r2SCAN predicts that TaNb6N7 (space group R-3, No. 148) (9 GPa) has a relative change in volume ΔV/V0 of -2.693 %. PBEsol predicts that TaNb4N5 (space group R-3m, No. 166) (8 GPa) has a relative change in volume ΔV/V0 of -2.237 %. rVV10 predicts that GeBi3InTe7 (space group P3m1) (at 3 GPa) has a relative change in volume ΔV/V0 of -6.715 %. r2SCAN+D3(BJ) gives Cu2ZnSnO4 (space group P4mm, No. 99) (4.5 GPa) a relative change in volume ΔV/V0 of -10.77 %. PBEsol gives Co3NiCu3Zn (space group P-6m2) (at 6 GPa) a relative change in volume ΔV/V0 of -2.854 %. PBEsol predicts that TaVS5 (space group I4mm, No. 107) (1 GPa) has a relative change in volume ΔV/V0 of -1.788 %. PBE predicts that CsInHf2O6 (space group P4/mmm, No. 123) (9 GPa) has a relative change in volume ΔV/V0 of -5.323 %. PBEsol predicts that CaAl2ZrO6 (space group R32, No. 155) (4.5 GPa) has a relative change in volume ΔV/V0 of -2.192 %. PBEsol predicts that Sr2CoVO6 (space group P4/mmm, No. 123) (16 GPa) has a relative change in volume ΔV/V0 of -7.418 %. PBEsol gives Zn3InAlO6 (space group R3m, No. 160) (6 GPa) a relative change in volume ΔV/V0 of -3.819 %. PBEsol predicts that MnVAsP (space group P3m1, No. 156) (4.5 GPa) has a relative change in volume ΔV/V0 of -3.020 %. PBE+D3(BJ) gives MoReSSe3 (space group P3m1) (at 4 GPa) a relative change in volume ΔV/V0 of -6.232 %. r2SCAN predicts that IrCuAl6 (space group P-6m2, No. 187) (5 GPa) has a relative change in volume ΔV/V0 of -3.506 %. rVV10 gives Ge2Ga2Te5 (space group P-3m1, No. 164) (3 GPa) a relative change in volume ΔV/V0 of -6.769 %. r2SCAN predicts that SnGeSi2O8 (space group P3, No. 143) (8 GPa) has a relative change in volume ΔV/V0 of -13.88 %. PBEsol predicts that InLiH2F2 (space group R3m) (at 8 GPa) has a relative change in volume ΔV/V0 of -11.82 %.